Q: What does r2SCAN+rVV10 give for the reaction Hf(NMe2)4 → C8H23HfN4* + H* (by C-H scission; Hf(NMe2)4 = tetrakis(dimethylamido)hafnium) at a full inhibitor layer of acetylacetone (enol) (bound by Hacac → C5H7O2* + ½ H2; 2.7 per nm²) on clean W(110) (A = 1.48 nm² per cell) (remark: an unconfirmed saddle)?
A: The reacting C-H distance at the transition state is 1.71 Å, the reacting H-W distance at the transition state is 1.92 Å and the reacting C-W distance at the transition state is 2.99 Å.

Task: estimate the r2SCAN+rVV10 result for the reaction Ru(tmm)(CO)3 → C7H5O3Ru* + H* (by C-H scission; Ru(tmm)(CO)3 = tricarbonyl(trimethylenemethane)ruthenium) at a full inhibitor layer of N,N-dimethylaniline (bound by PhNMe2 → C8H10N* + ½ H2; 1.9 per nm²) on clean Ru(0001) (A = 1.57 nm² per cell) (remark: the inhibitors move aside, over an unknown barrier).
Answer: reacting C-H distance at the transition state 1.62 Å, reacting H-Ru distance at the transition state 1.70 Å and reacting C-Ru distance at the transition state 2.10 Å